We ran DFT (PBEsol) on the Cl_{S} defect (site 1 of 2) in Ag2 Al2 S3 Te1 (C2) (substituted fraction x = 1/12) and found that its ΔE_sub is 1.34 eV. When a neutral Sr vacancy in SrCeN2 (R-3m) (28-atom cell, from the pure elements) is calculated with GAM (remark: doubtful: it includes the strain energy of another functional's geometry), the defect formation enthalpy ΔHf is 2.87 eV. When the neutral H_{i} defect in Ca2 Ga1 Pt4 Sn3 (P-4m2) (30-atom host supercell) is calculated with r2SCAN+SOC, the average DOS within approximately ±0.4 eV of the Fermi level is 0.426 states/eV per atom. We ran BEEF-vdW on a neutral S vacancy (site 2 of 4) in TaNb2ReS8 (Imm2) (24-atom cell, from the pure elements) (remark: doubtful: it includes the strain energy of another functional's geometry) and found that its defect formation enthalpy ΔHf is 2.31 eV. We ran MACE-MPA-0 (machine-learned potential) on the neutral V_{Al} defect (12-fold site) in Al6 Ba1 Pt4 (P-6m2) (relative to the pure elements, supercell of 33 atoms) and found that its defect formation enthalpy ΔHf is 1.84 eV. When the (11-20) facet of Ag1 Al2 Pt1 Ti2 (P-6m2) (slab thickness = 4.4 Å) is calculated with DFT (r2SCAN), the surface energy γ is 1.66 J/m2. When the Te_{Se} defect (4-fold site) in Bi2 O10 Se3 (C2/c) (substituted fraction x = 1/6) is calculated with SevenNet-0 (machine-learned potential), the ΔE_sub is -0.15 eV. When the (100) facet of Ga1 I5 Na4 (C2/m) (slab thickness = 19.7 Å) is calculated with hybrid DFT (HSE06), the VBM depth below vacuum is 5.56 eV.